Calculated properties

| compound | system | functional | remark | distance from the projectile to the nearest atom at 72.1 fs [Å] | distance from the projectile to the nearest atom at 86 fs [Å] | distance from the projectile to the nearest atom at 96.9 fs [Å] | distance from the projectile to the nearest atom at 107.2 fs [Å] |
|---|---|---|---|---|---|---|---|
| two-dimensional WS2 monolayer | one impact of a neutral 15 eV Ar atom, normal incidence, aimed 0.1 Å from the center of the widest gap in the top layer, impact parameters 1.73 and 1.87 Å to two top-layer S atoms, slab temperature 0 K, depth measured from the topmost host atom (negative above it) | r2SCAN molecular dynamics | one trajectory, not a mean | 2.36 | 2.61 | 3.09 | 3.69 |